First-principles data

Formula; System; Theory; Remark; ΔE vs. 0.937 rocksalt CaO + 0.063 wurtzite ZnO [meV per formula unit]
Zn-substituted rocksalt CaO (1 Zn_Ca per 16-f.u. cell); cell relaxed at zero pressure; DFT-LDA; not checked against measurements; 44.0